Simulation summary

Task: estimate the MACE-MPA-0 (machine-learned potential) result for Ta5Cr5N12 [P321].
Answer: bulk modulus 173 GPa